First-principles data

rev-vdW-DF2 predicts that a free-standing 2D crystal of WReO6 (Amm2) (1 layer) (remark: doubtful) has a work function of 6.03 eV.
PBEsol predicts that Co at the Pd position in a sheet of FePd2O6 (1 in 8) has a substitution energy of -1.76 eV.
r²SCAN+rVV10 predicts that a neutral Cl antisite on the Ge site in MnGeCl4 (C2/m) (36-atom cell, from the pure elements) has a formation energy of 3.69 eV.
WC predicts that the (010) surface of Ca2Fe2Ge2N (C2/m) (9.8 Å film) has a work function of 3.41 eV.